Calculated properties

| Formula | Case | Method | Remark | Layer-8-to-surface segregation energy, negative if favored [eV] | Segregation energy from the eighth atomic layer to the second atomic layer (a fourfold site next to two anions) (negative if favourable) [eV] | Segregation energy from the eighth atomic layer to the second atomic layer (a threefold site next to one anion) (negative if favourable) [eV] | Energy of the substituent in layer 6 relative to layer 8 (negative if favourable) [eV] |
|---|---|---|---|---|---|---|---|
| clean GaAs(001)-c(4×4)β | neutral O atom on As's site, 1.28 nm² cell | rev-vdW-DF2//r2SCAN+rVV10 | r2SCAN+rVV10 missed its lab check; includes a rearrangement of the surface; the dopant has lost some of that site's bonds | 0.32 | -0.42 | -0.81 | -0.07 |